Calculated properties

RuIrCuAl (space group P4mm, #99), silver on the copper site, 1/8 substitution by r2SCAN -> density of states within about 0.4 eV of the Fermi energy 0.689 states/eV per atom
calcium metavanadate (space group C2/m, #12), germanium on the oxygen site (site 3 of 3), 1/18 substitution by SCAN -> net spin magnetisation per cell 4 Bohr magnetons
Fe2Pd8Al (001) surface (space group C2/m, #12), slab thickness = 11.6 Å by r2SCAN -> density of states within about 0.2 eV of the Fermi energy 0.596 states/eV per atom, spin polarization ratio near the Fermi energy -43.57 %, maximum atom-resolved spin moment 3.575 Bohr magnetons
PdAgCu4Sn2 (space group Pm, #6), neutral copper vacancy (site 3 of 4), 32-atom simulation cell by r²SCAN+SOC -> density of states within about 0.4 eV of the Fermi energy 0.313 states/eV per atom
Sn4S4Se3Te (space group Pm, #6), neutral lithium at an interstitial site, 24-atom supercell, referenced to the pure elements by r²SCAN+D3(BJ) -> energy of formation -1.98 eV
LiNi2Si (110) surface (space group Fm-3m, #225), slab thickness = 9.7 Å by r²SCAN+rVV10 -> E_surf 1.62 J/m^2
La2Rh2Au (space group P4/mbm, #127), neutral lanthanum on the gold site, 30-atom simulation cell by HSE06 -> density of states within about 0.4 eV of the Fermi energy 0.479 states/eV per atom
RaCd2Sb2 (space group P-3m1, #164), silver on the cadmium site, 1/12 substitution by mBEEF (remark: doubtful: it includes the strain energy of another functional's geometry) -> substitution energy E_sub 0.59 eV